Computed values

| crystal | space group | functional | E$_{hull}$ [meV per atom] | E$_{coh}$ [eV atom⁻¹] | density [g/cc] | measured |
|---|---|---|---|---|---|---|
| monoclinic K$_2$CuSi$_4$O$_{10}$ | P2$_1$/m | DFT (r2SCAN) | 0.0 | 5.72 | 2.86 | density 2.86 g/cm³ (single crystal, measured density) |